{"compound": "single CuInP2S6-type layer of CuInP2Se6", "system": "at +2% biaxial strain, in a form with the mobile ion in the middle plane, moved towards the other metal, on the polar form's lattice", "method": "r2SCAN+rVV10", "remark": "not checked against measurements", "relative energy with respect to the polar structure [meV per 10-atom cell]": 114.57}
{"compound": "theta-Al2O3", "space_group": "C2/m", "system": "F on O's site next to Mg on Al's site, in its lowest form at each charge", "method": "r2SCAN", "remark": "not checked against measurements", "V_rel (q = 0) [Å³]": 5.4, "formation energy sensitivity to equibiaxial tensile strain in the (001) plane for the defect with charge 0, ∂E_form/∂ε [meV/%]": -121, "strain derivative of the defect formation energy under uniaxial tension along [100], charge state 0 [meV/%]": -24}
{"compound": "OsAl", "space_group": "Pm-3m", "system": "Na migration by the vacancy mechanism, on Al's site, paired with a vacancy of Al", "method": "PBEsol on r2SCAN geometries", "remark": "not checked against measurements; a lower, disordered structure isn't counted; activation energies built on it missed their lab check", "migration energy for three-dimensional diffusion [eV]": 3.51, "E_saddle,max (solute hops) − E_min (solute–vacancy pair) [eV]": 3.51}
{"compound": "the aqueous cleavage of the Si-Si bond of SiH2(SiH3)-SiH3 (a cluster model of silicon) by OH⁻", "system": "no further explicit waters, etchant at 1 mol/L, associative path", "method": "r2SCAN-D4/SMD//B3LYP-D4", "remark": "this method missed its lab check; with so few waters the separated reactants lie too high, so the etchant seems too reactive", "reactant-complex free energy at 25 °C, referenced to the free reactants [kJ/mol]": 13.2, "free energy of the Si–O bond-forming transition state TS1 relative to the isolated reactants at 25 °C [kJ/mol]": 25.9, "G(first intermediate, adduct) − G(separated reactants) at 25 °C [kJ/mol]": -24.5, "relative Gibbs energy ΔG of INT2 (bond cleaved, incoming group bound to the central atom, 25 °C, separated reactants as zero) [kJ/mol]": -28.0, "G_rel of the 3rd TS (H transfer, T = 25 °C, zero at separated reactants) [kJ/mol]": -27.9, "G_rel of the product complex (25 °C, reference: infinitely separated reactants) [kJ/mol]": -90.5}
{"compound": "Hf,C-codoped wurtzite Al0.67Sc0.33N with 2.08% of the cation sites occupied by Hf and 2.08% of the anion sites by C", "system": "stress-free, one quasi-random Al31Sc16HfCN47 cell, lowest unconstrained path found for polarization reversal in 48 formula units", "method": "HSE06 on r2SCAN+rVV10 geometries", "calculated Eg (at the transition state) [eV]": 3.25}
{"compound": "elementary step Co(CO)3(NO)* → Co(CO)2(NO)* + CO* on CoSi(100) (Co/Si termination) precovered with 4.3 I per nm²", "system": "1.17 nm² cell", "method": "harmonic transition-state theory on rev-vdW-DF2", "remark": "this method missed its lab check on clean surfaces' barriers; the barrier may be far too high, as the top wasn't joined to the reactant; any barrier to entering the layer is left out; no saddle, as the path falls straight to the products; may be too fast, as any rise to the separated fragments isn't counted", "log₁₀ of the reaction probability per gas-surface collision at 300 °C, without blocking by the layer": 0.0}
{"compound": "aqueous cleavage of the Si-As bond of SiF3-AsH2 (a cluster model of arsenic-doped silicon) by F⁻", "system": "3 further explicit waters, etchant at 1 mol/L, associative path", "method": "PBE0-D3(BJ)/SMD//B3LYP-D4", "remark": "this method missed its lab check; no saddle was found, so a constrained structure stands in for it", "free energy of the Si–F bond-forming transition state TS1 relative to the isolated reactants at 25 °C [kJ/mol]": 33.6}
{"compound": "gas-phase ligand-exchange reaction GeCl4 + BBr3 → GeBrCl3 + BBr2Cl", "method": "ωB97M-V//ωB97X-D3(BJ)", "remark": "not checked against measurements", "enthalpy change from reactants to products at 298 K [kJ/mol]": -18.1, "Gibbs free energy of the products relative to the reactants at 100 °C and 1 bar [kJ/mol]": -25.5, "Gibbs free energy of the products relative to the reactants at 200 °C and 1 bar [kJ/mol]": -27.4, "Gibbs free energy of the products relative to the reactants at 300 °C and 1 bar [kJ/mol]": -29.3, "Gibbs free energy of the products relative to the reactants at 400 °C and 1 bar [kJ/mol]": -31.2}
{"compound": "RuSi", "space_group": "Pm-3m", "system": "interstitial I, most stable site, I takes a site of Si and pushes that atom out, I next to 8 Ru and 7 Si, host Si displaced off the lattice sites, I taken from HI with release of H2", "method": "PBEsol on rescaled r2SCAN geometries", "remark": "not checked against measurements; the small cell strains the interstitial, raising its energy", "E_sol (no ZPE) [eV]": 11.60, "zero-point-corrected dissolution energy (zero-point term from r²SCAN) [eV]": 11.62}
{"compound": "GaAs", "space_group": "F-43m", "system": "interstitial Li at the As core of the 30° Shockley partial, Burgers vector 1/6⟨112⟩, line along ⟨110⟩, glide plane (111), core structure: glide set, with its core atoms paired along the line, one defect per 16.0 Å of line", "method": "r2SCAN", "remark": "this method missed its lab check in Si; includes the potential of a charged line, which depends on the cell", "defect–dislocation interaction energy, attraction counted as positive, Fermi energy 0.1 eV above the valence band edge [eV]": -0.04, "defect–dislocation interaction energy, attraction counted as positive, Fermi energy 0.65 eV above the valence band edge [eV]": 0.94}
{"compound": "hexagonal La2O3", "space_group": "P-3m1", "system": "(N_O + Y_La) complex, charge -1, on the O site with 6 La at 2.73 Å, atom: Y with 6 O at 2.24 to 2.83 Å and 1 N at 2.60 Å, part of the defect", "method": "r2SCAN", "ground-state q_Bader(Y) [e]": 2.15}
{"compound": "wurtzite (B4) ZnO with a bare (10-10) surface", "system": "O atom (in CHO2; bonded to C, and to Zn of the surface; one of 2 alike) of reacted HCOOH (split into CHO2 (on Zn) and H (on O)), coverage 0.75 per nm²", "method": "r2SCAN ΔSCF on r2SCAN+rVV10 geometries", "remark": "not checked against measurements; other products may be lower", "EB(O 1s) − EB(O 1s, O bonded to C in HCOOH gas) [eV]": -1.55, "initial-state contribution to the O 1s core-level shift relative to O bonded to C in gas-phase HCOOH [eV]": 0.39, "screening contribution to the O 1s binding energy shift with respect to O bound to C in gaseous HCOOH [eV]": -1.94}
{"compound": "pristine Ru(0001) slab", "system": "band of the antisymmetric deformation of CH3 bonded to Al and Ru (2 modes per cell) at the reacting site after the step AlMe3 → AlMe2* + Me*, 1.0 nm² cell", "method": "r2SCAN+rVV10", "remark": "such values missed their lab check in r2SCAN+rVV10; the product may have lower forms", "lowest harmonic frequency in the band [cm-1]": 1397, "harmonic wavenumber of the highest mode in the band [cm-1]": 1415}
{"compound": "(0001) LaF3", "system": "reaction La(dmae)2* + F* + Hdmae(g) → La(dmae)3* + HF(g) (dmae = 2-dimethylaminoethoxide) at a top La atom (originally bonded to 9 F), 1.33 nm² cell", "method": "RPBE//r2SCAN+rVV10", "remark": "not checked against measurements; a state may be metastable; crowded by its periodic images", "energy change on ligand uptake [eV]": 1.60}
{"compound": "TiO2:Al (rutile, 2 Al_Ti + 1 V_O in 8 f.u.)", "system": "lowest arrangement found, (101) film clamped to the lattice of SnO2, space group P1, the ideal rutile cell's axes", "method": "PBEsol", "remark": "not checked against measurements; the film keeps a shear from its dopants' order", "a-axis length [Å]": 4.755, "lattice parameter b [Å]": 4.770, "c-axis lattice constant [Å]": 2.909}
{"compound": "a-Ga2O3", "system": "one Ne atom, at one cell's bottleneck, in a ring of 5 Ga and 5 O atoms, centred 1.47 Å from the nearest atom of the undisturbed glass, closest contact Ne to O 2.34 Å", "method": "transition-state theory on r2SCAN+rVV10", "remark": "not checked against measurements; a learned potential made the glass; bonds of the glass change; uncertain by an order of magnitude or more; a real film may be far more permeable", "log_10 of the 25 °C dilute-gas permeability through that cell, expressed in mol s⁻¹ m⁻¹ Pa⁻¹": -48.9, "log_10 of the 200 °C dilute-gas permeability through that cell, expressed in mol s⁻¹ m⁻¹ Pa⁻¹": -36.1, "log_10 of the 400 °C dilute-gas permeability through that cell, expressed in mol s⁻¹ m⁻¹ Pa⁻¹": -29.5}